{"formula": "LaIr2Al2", "sg": "P4/nmm", "xc": "HSE", "computed bandgap [eV]": 0.00}
{"formula": "RuSn2", "sg": "I4/mcm", "xc": "LDA+SOC", "computed bandgap [eV]": 0.00}
{"formula": "Y3Sn7 (100)", "sg": "Cmmm", "case": "4.4 Å thick layer", "xc": "HSE", "computed bandgap [eV]": 0.00}
{"formula": "Cs5H4Br", "sg": "C2/m", "xc": "r²SCAN", "computed bandgap [eV]": 3.26}
{"formula": "BaPdGe2 (10-10)", "sg": "R-3m", "case": "12.4 Å thick layer", "xc": "r²SCAN", "computed bandgap [eV]": 0.00}
{"formula": "Hf4ZnGa (101)", "sg": "P4/mcc", "case": "4.0 Å thick layer", "xc": "HSE", "computed bandgap [eV]": 0.00}
{"formula": "Ag8In3 (100)", "sg": "C2/m", "case": "4.5 Å thick layer", "xc": "HSE", "computed bandgap [eV]": 0.00}
{"formula": "YRuZn2", "sg": "I4/mmm", "xc": "GGA-PBEsol", "computed bandgap [eV]": 0.00}
{"formula": "ScZrRh2 (110)", "sg": "Fm-3m", "case": "9.1 Å thick layer", "xc": "HSEsol", "computed bandgap [eV]": 0.00}
{"formula": "MnFe3 (0001)", "sg": "P6_3/mmc", "case": "9.7 Å thick layer", "xc": "r²SCAN", "computed bandgap [eV]": 0.00}
{"formula": "La2YIrO7", "sg": "Ama2", "xc": "HSE", "remark": "doubtful", "computed bandgap [eV]": 0.79}
{"formula": "ordered WS0.75Te1.25", "sg": "Cm", "xc": "HSE", "computed bandgap [eV]": 1.06}
{"formula": "TaS5", "sg": "P2_1/m", "xc": "mBEEF", "computed bandgap [eV]": 0.00}
{"formula": "W4ReS9Te", "sg": "Cm", "xc": "HSEsol", "remark": "doubtful", "computed bandgap [eV]": 0.36}
{"formula": "Mg3Y3IrZn2", "sg": "P-62m", "xc": "r²SCAN", "computed bandgap [eV]": 0.00}
{"formula": "SrRuGa", "case": "thin film exposing the (101) face, roughly 8 angstroms thick, using the ordered phase's crystallographic axes, outermost gallium atoms replaced by aluminum", "xc": "HSE", "computed bandgap [eV]": 0.00}
{"formula": "In3AlO6", "sg": "P-6m2", "case": "(11-20) surface, 6.8 Å film", "xc": "vdW-DF3-opt2", "computed bandgap [eV]": 1.07}
{"formula": "MoWRe2S4Te4", "sg": "Cm", "xc": "HSE12s", "computed bandgap [eV]": 0.00}
{"formula": "CaY2Ru (110)", "sg": "P4/mmm", "case": "9.6 Å thick layer", "xc": "rev-vdW-DF2", "computed bandgap [eV]": 0.00}
{"formula": "FrK2AgAu2Bi2", "sg": "C2/m", "xc": "DD-r²SCANH", "computed bandgap [eV]": 1.38}
{"formula": "GaAl4P2As3", "sg": "Imm2", "xc": "HSE12", "computed bandgap [eV]": 2.32}
{"formula": "Sc2HfIn3 (101)", "sg": "P4/mmm", "case": "12.2 Å thick layer", "xc": "HSE", "computed bandgap [eV]": 0.00}
{"formula": "Ba2La4Sb3O2", "sg": "I4/mmm", "xc": "HSE", "computed bandgap [eV]": 0.00}
{"formula": "Zn4InPbSi2As8", "sg": "Amm2", "xc": "revTPSS", "computed bandgap [eV]": 0.00}